First-principles data

Calculations on the intermediate in the aqueous cleavage of the Si-O bond of Si(CH(CH3)2)(OH)2-OSiH3 (a cluster model of a low-k film or a silane's monolayer) by HF2⁻ (3 further explicit waters, etchant at 1 mol/L, associative path; at this point: adduct) with B3LYP-D4/C-PCM yield a Si-O distance (bond to the leaving group) of 1.732 Å, a Si-F distance (new bond) of 1.849 Å and an angle between the new bond and the bond to the leaving group of 172 degrees.